Calculated properties

According to PBEsol+U, Li₂RhF₆ (#136) (remark: has imaginary modes; without LO-TO splitting) has a top zone-centre optical mode of 641 cm-1.
According to r²SCAN, Mg3ZnO4 (Pmmm) (remark: without LO-TO splitting) has a top zone-centre optical mode of 585 cm-1.